| Formula | Symmetry | Theory | Heat of formation [eV/atom] |
|---|---|---|---|
| Cs1 Hg4 P3 | Amm2 | DFT-r2SCAN | 0.03 |